DFT results

## C11H16O2 (P2_1)
r²SCAN+rVV10 results
electron effective mass: 6.20 electron masses

## C12H10O2S2 (P2_1/c)
r²SCAN+rVV10 results
electron effective mass: 3.60 electron masses